r²SCAN run on chalcopyrite CGSe, Mo_Ga, 12.5% Mo finished: net spin magnetic moment per cell = 1 Bohr magnetons, maximum local spin moment = 0.833 Bohr magnetons
r2SCAN+rVV10 run on Mg2SiO4 in Fd-3m, C substituting for O, 1 in 32 finished: net spin magnetic moment per cell = 2 Bohr magnetons, maximum local spin moment = 1.027 Bohr magnetons
GAM run on M'-lutetium orthotantalate in P2/c, No. 13, Sr_Lu, 1 in 4 finished: net spin magnetic moment per cell = 0.998 Bohr magnetons, maximum local spin moment = 0.088 Bohr magnetons
r²SCAN run on cubic CrInCs2I6 in Fm-3m, No. 225, V_In⁰, 40-atom cell (remark: not the ground state; doubtful: the moment doesn't fit the electron count, so bands are partly filled on this k-mesh) finished: net spin magnetic moment per cell = 12.25 Bohr magnetons, maximum local spin moment = 3.333 Bohr magnetons
r²SCAN run on chalcopyrite AgGaSe2 in I-42d, Nb substituting for Ga, 1 in 8 finished: net spin magnetic moment per cell = 1.998 Bohr magnetons, maximum local spin moment = 1.300 Bohr magnetons
GGA-PBEsol run on hexagonal Sc2KRbS4 in P-6m2, No. 187, Ca_Sc, 1 in 8 (remark: doubtful) finished: net spin magnetic moment per cell = 0.395 Bohr magnetons, maximum local spin moment = 0.047 Bohr magnetons
r2SCAN+rVV10 run on trigonal MnMgTeO6 in P312, No. 149, Mn_i⁰, 27-atom cell (remark: not the ground state) finished: net spin magnetic moment per cell = 10 Bohr magnetons, maximum local spin moment = 2.562 Bohr magnetons
r2SCAN+D3(BJ) run on rhombohedral Zn5CdTe6 in R3, No. 146, Ga_Zn (site 3 of 3), 1 in 20 (remark: doubtful: the moment doesn't fit the electron count, so bands are partly filled on this k-mesh) finished: net spin magnetic moment per cell = 0.750 Bohr magnetons, maximum local spin moment = 0.186 Bohr magnetons